DFT results

Within rev-vdW-DF2, ZrGe3S2Se6 (P1) (remark: doubtful: the cell and its end members may not have kept one structure) is found to have an E_mix (ref. Zr₂SSe₃ and Ge₂SSe₃, both P-1) of 48.66 meV/atom.